Calculated properties

Compound & Symmetry & Case & Functional & Remark & Result \\
\hline
[CaBr(H$_{2}$O)$_{6}$]+ in water & - & capped octahedral, singlet & ωB97M-V/SMD//B3LYP-D4 with no outer waters & - & IAO charge on Ca 1.75 e; partial charge of the coordinated bromine atom in the intrinsic atomic orbital basis -0.88 e; mean IAO fragment charge per aquo ligand 0.02 e; IAO partial charge of the most positively charged hydrogen atom 0.429 e \\
amorphous In-Zn oxide (In:Zn = 2:1) & - & O atom (neighbours In at 2.11 Å (which has 5 O), In at 2.13 Å (5 O), In at 2.14 Å (5 O), Zn at 2.29 Å (3 O); 3.41 Å from the defect) at an O vacancy holding one H (charge -1; as H on metal; the missing O was bonded to 4 In; nearest metals In at 1.7 Å, In at 2.4 Å, In at 2.5 Å, In at 2.5 Å and Zn at 2.8 Å) & LAK ΔSCF on r2SCAN geometries & not checked against measurements; a learned potential made the glass; it may ionize in a larger cell; metals trap two of the electrons, and in HSE06 such forms are almost never as stable as charge +1; includes a lasting rearrangement of the glass; without the cell's charged background, about 0.2 eV higher per unit of positive charge & O 1s binding energy relative to the average for oxygen in the defect-free film 0.22 eV \\
SiC & P6$_{3}$mc & primary knock-on carbon atom, 4H polytype, on one of the polytype's inequivalent sites, bonded to 4 Si, 192-atom cell at 0 K, kicked along [0.01 0.04 -0.05 1], 69° from pointing at a bonded neighbour, on a line that passes 0.1 Å from the Si atom 3.1 Å ahead & r2SCAN molecular dynamics & not checked against measurements & stored energy E$_{stored}$ of the relaxed displacement damage from a primary knock-on atom of 67.5 eV 5.96 eV; stored energy E$_{stored}$ of the relaxed displacement damage from a primary knock-on atom of 74 eV 5.96 eV; stored energy E$_{stored}$ of the relaxed displacement damage from a primary knock-on atom of 81 eV 17.83 eV; stored energy E$_{stored}$ of the relaxed displacement damage from a primary knock-on atom of 88.7 eV 19.29 eV \\
TaN & P-62m & vacancy-mediated titanium diffusion, on Ta's site, paired with a vacancy of Ta, rich limits set by the pure elements or spontaneous vacancies, ignoring other compounds & PBEsol on r2SCAN geometries & the same calculation in r2SCAN missed its lab check; may not be converged with the cell's size; diffusion in real samples may be far faster & diffusion activation energy at the equilibrium vacancy concentration under Ta-rich conditions 7.06 eV; diffusion activation energy at the equilibrium vacancy concentration under N-rich conditions 4.37 eV \\
rutile SnO$_{2}$ & - & vanadium on the tin site, charge 0, spin 1/2, about D2h symmetry, nucleus: V with 6 O at 1.95 to 1.97 Å, part of the defect and with the most spin & PBEsol on HSE06 geometries & - & Voronoi atomic spin population ρ 0.844 electrons \\
clean β-Ga$_{2}$O$_{3}$ (010) surface & - & ordered monolayer of the phosphonic acid C12H27O3P (R-PO(OH)2 → RPO3H* + H*, R = dodecyl, H* on a surface anion), 4.37 molecules per nm², 3 per cell & BEEF-vdW on rev-vdW-DF2 geometries & not checked against measurements; the uncoated surface has a lower, rebuilt form; protons moved, so the layer isn't quite the equation's product & grafting energy per molecule from the vapour onto the ungrafted surface (favourable when negative) -3.42 eV \\
amorphous GaZnO_x (Ga/Zn = 1/5) & - & O atom (bonded to 4 Zn; 2.94 Å from the defect) at an O vacancy holding one H (charge +1; as H on metal; the missing O was bonded to 1 Ga and 2 Zn; nearest metals Zn at 1.7 Å, Zn at 1.8 Å, Ga at 2.9 Å, Zn at 3.0 Å and Zn at 3.5 Å) & r2SCAN & not checked against measurements; a learned potential made the glass; without the cell's charged background, about 0.2 eV higher per unit of positive charge; with the core hole its sign may differ & O 1s binding energy shift without final-state effects, relative to the O average in the defect-free film -0.18 eV; O 1s binding energy shift in the initial-state approximation, relative to the same atom without the defect 0.06 eV \\
quartz-type GeO$_{2}$ & - & Hf$_{\mathrm{Ge}}$ center, charge +1, spin 1/2, about C1 symmetry, nucleus: Ge with 4 O at 1.71 to 1.85 Å, 1.85 Å from the atom with the most spin & DD-PBE0 on HSE06 geometries & the isotropic part lacks core polarization & isotropic ⁷³Ge hyperfine constant 11.4 MHz; anisotropic ⁷³Ge hyperfine coupling constant b (A∥ = a + 2b) 0.41 MHz \\
Si(100)-(2×1), with one OH and one H on each dimer, and every OH on the same side of the row & - & C atom (in a molecule with no bond to the surface; bonded to H, C and N; C-C 1.37 Å, C-N 1.38 Å) of intact adsorbed imidazole, coverage 0.85 per nm² & PBEsol ΔSCF on r2SCAN+rVV10 geometries & not checked against measurements; the surface is metastable, as it has a lower form & core-level C 1s binding-energy shift (relative to C bonded to H, C and N in gaseous imidazole, 1.37 and 1.37 Å from its heavy neighbours) -0.20 eV \\
amorphous InZnO_x (In/Zn = 1/2) & - & O atom (bonded to 2 In and 2 Zn; 3.57 Å from the defect) at an O vacancy (charge +2; the missing O was bonded to 5 Zn; nearest metals Zn at 2.0 Å, Zn at 2.1 Å, Zn at 2.1 Å, Zn at 2.5 Å and Zn at 2.5 Å) & LAK on r2SCAN geometries & such values missed their lab check; a learned potential made the glass; includes a lasting rearrangement of the glass & C_Q(¹⁷O) 3.40 MHz \\
P21/c Hf$_{0.5}$Zr$_{0.5}$O$_{2}$ with 9.38% of the cations replaced by Al and 9.38% by V & - & stress-free, one quasi-random Hf13Zr13Al3V3O64 cell & r2SCAN+rVV10 & not checked against measurements & average high-frequency dielectric constant ε$_{∞}$ 4.88 \\
α-quartz SiO$_{2}$ & - & nearest-neighbor Ga$_{\mathrm{Si}}$–Ge$_{\mathrm{Si}}$ pair, charge +1, spin 1, about C1 symmetry, nucleus: Si with 4 O at 1.58 to 1.70 Å, 3.57 Å from the atom with the most spin & PBEsol on HSE06 geometries & not a gapped ground state in this method & Voronoi atomic spin population ρ -0.010 electrons \\
In-Ga-Zn oxide (amorphous, 3:2:1 metal atomic ratio) & - & O atom (bonded to 3 In and 1 Zn; 2.62 Å from the defect) at interstitial H (charge +1; as a hydroxyl; nearest metals Ga at 2.2 Å, Ga at 2.4 Å, Zn at 2.5 Å, In at 3.0 Å and In at 3.0 Å) & HSE06 on r2SCAN geometries & such values missed their lab check; a learned potential made the glass & C_Q(¹⁷O) 2.34 MHz \\
gaseous Hf(OMe)4 & - & name: tetramethoxohafnium & G0W0@ωB97X-D3(BJ)//ωB97X-D3(BJ) & not checked against measurements & binding energy of occupied level 1, counted from the highest, with levels of like energy grouped 10.0 eV; binding energy of occupied level 2, counted from the highest, with levels of like energy grouped 10.6 eV; binding energy of occupied level 3, counted from the highest, with levels of like energy grouped 11.2 eV; binding energy of occupied level 4, counted from the highest, with levels of like energy grouped 15.1 eV; binding energy of occupied level 5, counted from the highest, with levels of like energy grouped 15.2 eV; binding energy of occupied level 6, counted from the highest, with levels of like energy grouped 15.4 eV \\
t-phase (P42/nmc) ZrO$_{2}$ with Mg dopants on 3.12% of cation sites and both compensating (1.56%) and uncompensated (3.12%) vacancies on the O sublattice & - & stress-free, one quasi-random Zr31MgO61 cell & r2SCAN+rVV10 & this method missed its lab check & energy relative to the polar o-phase (Pca2_1) 10.0 meV per formula unit \\
interstitial F at the NiAl(110)/bilayer graphene coincidence interface & - & one solute atom per 1.04 nm², matched at 9:20 surface cells, rotated by 30°, graphene strained by 0.8% and -1.2% & r2SCAN+rVV10 & the same calculation in r2SCAN missed its lab check; an idealized interface, with no sites tried inside the graphene & free-surface minus interface segregation energy per solute atom (Rice-Wang, negative = embrittling), with the solute on the NiAl fracture surface -0.24 eV; change in work of separation per unit area, solute on the NiAl fracture surface -0.04 J m-2 \\
amorphous Ga-Zn oxide (Ga:Zn = 5:1) & - & nearest metal to an H on metal at an O vacancy holding one H (charge -1; with two electrons trapped on metals) & LAK ΔSCF on r2SCAN geometries & not checked against measurements; a learned potential made the glass & Zn 2p XPS BE shift variability between sites where the probed atom is Zn (1 SD, n = 4) 0.23 eV \\
surface reaction CH$_{3}$CH_ads → CH$_{3}$C_ads + H_ads on RuAl(110), Al/Ru termination & - & - & harmonic transition-state theory on optB88-vdW//rev-vdW-DF2 & the same calculation in rev-vdW-DF2 missed its lab check on barriers; the saddle is mainly another motion than the bond's breaking & lg(k$_{fwd}$/s⁻¹) at 200 °C 12.5; lg(k$_{fwd}$/s⁻¹) at 300 °C 12.7; lg(k$_{fwd}$/s⁻¹) at 400 °C 12.9; log10 of the site-normalized backward rate constant in s⁻¹ at unit coverages, 300 °C 3.6 \\
initially bare Nb(110), after adsorbing 4.3 N per nm² & - & reaction NH3(g) → N(surface) + 3/2 H2(g), 0.92 nm² cell & RPBE//r2SCAN+rVV10 & r2SCAN+rVV10 missed its lab check & avg. reaction energy, zero to current coverage -1.40 eV \\
rearranged form of bare C54-TiSi$_{2}$(001), after adsorbing 0.6 S per nm² & - & reaction 1/2 S2(g) → S(surface), 1.57 nm² cell & rev-vdW-DF2//r2SCAN+rVV10 & not checked against measurements; a rebuilt layer, which a real surface needn't reach & avg. reaction energy, zero to current coverage -2.87 eV \\
ZB GaAs & - & Sn$_{\mathrm{As}}$ center, charge +1, 2 unpaired electrons, no free-carrier scattering, 1e20 defects/cm³ & r2SCAN + T-matrix and Boltzmann transport & this method missed its lab check on dopants that give free carriers; the defect's scattering is probably a little low; leaves out scattering by the defect's spin or reorientation; rough, as its electronic state depends on the k-points; sensitive to a small gap between the defect's levels & LTC at 300 K with the defect modelled solely by changes in interatomic force constants 26.9 W/m·K \\
amorphous InGaO_x (In/Ga = 2/1) & - & O atom (bonded to 3 In and 1 Ga; 3.49 Å from the defect) at an O vacancy holding one H (charge -1; as H on metal; the missing O was bonded to 2 In and 2 Ga; nearest metals In at 1.6 Å, In at 2.0 Å, Ga at 2.2 Å, Ga at 3.0 Å and Ga at 3.3 Å) & LAK on r2SCAN geometries & such values missed their lab check; a learned potential made the glass; it may ionize in a larger cell; metals trap two of the electrons, and in HSE06 such forms are almost never as stable as charge +1; includes a lasting rearrangement of the glass & C_Q(¹⁷O) -2.44 MHz \\
reaction SiH3N(CH3)2* → N(CH3)2* + SiH3* on Ni-terminated δ-Ni2Si(100) (axes b < a < c) precovered with 2.9 PF3 per nm² & - & 1.05 nm² cell & harmonic transition-state theory on RPBE//rev-vdW-DF2 & may be too fast, as any rise to the separated fragments isn't counted & base-10 logarithm of the reaction probability per incident gas molecule at 300 °C, if not blocked by the layer -10.9 \\
reaction [Pb(C$_{6}$H$_{5}$O$_{2}$)(H$_{2}$O)$_{2}$]⁺(aq) ⇌ [Pb(C$_{6}$H$_{4}$O$_{2}$)(H$_{2}$O)$_{2}$](aq) + H⁺(aq) & - & ligand, in any protonation state: catecholate & PBE0-D3(BJ)/SMD//B3LYP-D4 with 12 explicit outer waters & the same calculation in ωB97M-V/SMD missed its lab check; the method's mean absolute error on like measurements is 2.2 log units & pKa value at 25 °C 2.5 \\
A-type La$_{2}$O$_{3}$ & - & nearest-neighbor N$_{\mathrm{O}}$–Si$_{\mathrm{La}}$ pair, in its lowest form at each charge & HSE06 & not checked against measurements & formation enthalpy change ΔH$_{f}$ of the defect (q = +2, E$_{F}$ = E$_{VBM}$) at -1.5% hydrostatic volumetric strain -28 meV; formation enthalpy change ΔH$_{f}$ of the defect (q = +2, E$_{F}$ = E$_{VBM}$) at +1.5% hydrostatic volumetric strain 7 meV; formation energy at -2% (001) biaxial strain relative to the unstrained crystal, charge state +2, Fermi level at the valence band maximum -315 meV; formation energy at +2% (001) biaxial strain relative to the unstrained crystal, charge state +2, Fermi level at the valence band maximum 315 meV; change in defect formation energy at -1% strain under uniaxial stress along [100] for charge state +2, most favorable orientation, Fermi level at the VBM -32 meV; change in defect formation energy at +1% strain under uniaxial stress along [100] for charge state +2, most favorable orientation, Fermi level at the VBM -54 meV \\
α-Al$_{2}$O$_{3}$(1-102) after hydroxylation, with 4.1 OH/nm² in terminal and 4.1 OH/nm² in bridging positions & - & C atom (bonded to H and 2 C) of intact adsorbed acetylacetone (enol), coverage 0.82 per nm² & HSE06 ΔSCF on r2SCAN+rVV10 geometries & at best metastable, as a reacted form is lower & C 1s binding energy (referenced to the vacuum level of the adsorbate-free surface, calibrated to one measured line) 289.89 eV \\
wurtzite ZnO & P63mc & Pd on Zn's site, charge +1, spin 3/2, about C3v symmetry & DD-PBE0 on HSE06 geometries & - & summed spin population Σρ(O) 1.27 electrons; summed spin population Σρ(Pd) 1.69 electrons; summed spin population Σρ(Zn) 0.05 electrons \\
gas-phase reaction Hf(N(CH3)2)3Cp + HOSiH2OSiH2OH → Hf(OSiH2OSiH2OH)(N(CH3)2)2Cp + HN(CH3)2 & - & second reactant: a molecular model of a pair of neighbouring silanols; surface modeled: silica & ωB97X-D3(BJ) & - & H-O distance (shorter reacting bond in the second reactant) 0.96 Å; H-O Mayer bond order (shorter reacting bond in the second reactant) 0.94; H-O distance (longer reacting bond in the second reactant) 0.97 Å \\
ScAl & Pm-3m & unsupported Ø 1 nm nanowire with [111] axial orientation, made, 24 atoms per repeat, as Al12Sc12, 300 K, current along the wire & RPBE on rescaled r2SCAN geometries & not checked against measurements; partly reconstructed from the ideal cut; very sensitive to the Fermi level & ballistic conductance G$_{b}$ with E$_{F}$ shifted by -0.2 eV 1.88 G₀; ballistic conductance G$_{b}$ with E$_{F}$ shifted by -0.1 eV 1.47 G₀; ballistic conductance G$_{b}$ with E$_{F}$ shifted by +0.1 eV 1.73 G₀; ballistic conductance G$_{b}$ with E$_{F}$ shifted by +0.2 eV 1.34 G₀ \\
wet chemical oxidation of the Si-Ge bond in SiGe (cluster model Si(GeH$_{3}$)(OH)F-GeH$_{3}$) by aqueous H$_{2}$O$_{2}$ & - & 3 further explicit waters, etchant at 1 mol/L, multistep oxidation & PBE0-D3(BJ)/SMD//B3LYP-D4 & this method missed its lab check; the change with temperature is unreliable; ωB97M-V's barriers for Ge and SiGe are far above those from measured etch rates & log10 of the pseudo-first-order Eyring rate constant per bond in s⁻¹ at 80 °C and 1 mol/L etchant 1.1 \\
a shorted capacitor of wurtzite AlN (0001) between Pd(001) electrodes & - & 8 cation planes thick, fcc Pd strained to fit the film, abrupt single-domain model, planes counted from the interface that the polarization points away from & r2SCAN+rVV10 & not checked against measurements & Bader charge averaged over the cations in cation plane 1 2.39 e; Bader charge averaged over the cations in cation plane 2 2.39 e; Bader charge averaged over the cations in cation plane 3 2.40 e; Bader charge averaged over the cations in cation plane 4 2.40 e; Bader charge averaged over the cations in cation plane 5 2.40 e; Bader charge averaged over the cations in cation plane 6 2.40 e \\
amorphous GaZnO_x (Ga/Zn = 1/2) & - & Zn atom (bonded to 4 O at 1.86 to 2.03 Å), defect-free, quenched sample 4 & HSE06 on r2SCAN geometries & such values missed their lab check; a learned potential made the glass; the sign means little, as η is near 1 & C_Q(⁶⁷Zn) 30.7 MHz \\